{"formula": "dried amorphous SiO2, with strained, exposed Si and 1.4 free OH per nm²", "case": "C atom (bonded to 3 H and C; 2.2 Å above the adsorbate-free surface's top heavy atom) of intact adsorbed iPrOH, coverage 0.69 per nm²", "xc": "r2SCAN ΔSCF on r2SCAN+rVV10 geometries", "remark": "not checked against measurements; one small patch, and a learned potential made the glass; the surface is metastable, as it has a lower form; at best metastable, as a reacted form is lower", "core-level C 1s binding-energy shift (relative to C bonded to 3 H and C in gaseous iPrOH) [eV]": 1.24, "initial-state part of the C 1s shift (relative to C bonded to 3 H and C in gaseous iPrOH) [eV]": 1.84, "final-state (screening) part of the C 1s shift (relative to C bonded to 3 H and C in gaseous iPrOH) [eV]": -0.60}